With r2SCAN, we obtain for Li2 Na1 Si1 [P6₃/mmc] a cell volume per atom of 20.4 Å^3/atom.
Calculations on Na2CdF4 [P21/c] with r2SCAN yield a total magnetic moment per atom of 0.00 μB/atom.
Measurements on F3 La1 (P-3c1) find a shear modulus of 46 GPa and a Young's modulus of 120 GPa. With r2SCAN, we obtain for F3 La1 [P6₃/m] a shear elastic modulus of 22 GPa and a Young's modulus E of 59 GPa.
Calculations on F2 O1 Ti1 [P6mm] (element: K) with r2SCAN+U yield an average K insertion potential of 2.40 V.
With PBE, we obtain for Al1 Pt2 Y1 [R3̄m] a total magnetic moment per atom of 0.00 μB/atom.
Calculations on Co1 O5 Si2 [Cccm] (double counting: following, kelvin: 600) with PBEsol+DMFT at 600 K yield a relative DMFT spectral weight of the magnetic ions at the poorer gap edge (taken as 0 for no gap or a gap set by a wide band) of 88 % and a mean persistent Co moment (DMFT) of 2.9 Bohr magnetons.
Calculations on Cl4 Cs1 Li1 Zn1 [I4̄] with PBE yield a total magnetic moment per atom of 0.00 μB/atom.
Calculations on As2 Be2 Ca1 [P3̄m1] with r2SCAN yield a density of 3.92 g cm⁻³, an energy above the convex hull of competing phases of -112 meV atom⁻¹ and a cohesive energy of 3.84 eV/atom.
Calculations on Au1 H6 K1 [R3̄m] with r2SCAN yield a cell volume per atom of 13.0 Å^3/atom.
With r2SCAN+U, we obtain for Li3 Mn2 O12 Sb3 [P1] (remark: the magnetic order is undecided) a total magnetic moment per atom of 0.10 μB/atom.
With r2SCAN+D4, we obtain for As4 H6 N2 S4 [C2] a cell volume per atom of 18.6 Å^3/atom.
With r2SCAN+rVV10, we obtain for AgCd2InSe4 [I-4] a total magnetic moment per atom of 0.00 μB/atom.
Calculations on Au1 Br2 Ca6 N3 [P3̄m1] with r2SCAN yield a density of 4.36 g cm⁻³, an energy above the convex hull of competing phases of 7 meV atom⁻¹ and a cohesive energy of 4.14 eV/atom.
Calculations on Tl2V2HBr5 [Cm] with r2SCAN+U+rVV10 yield a cell volume per atom of 26.4 Å^3/atom.
With PBE, we obtain for Li2(N3)Br [Ibam] a cell volume per atom of 17.9 Å^3/atom.
Calculations on Ag1 Ca2 Sr2 [I4/mmm] with r2SCAN yield a cell volume per atom of 40.1 Å^3/atom.